Simulation summary

- ZrMo2VSi4 in Pmm2, orthorhombic: GGA-PBEsol bulk modulus 176 GPa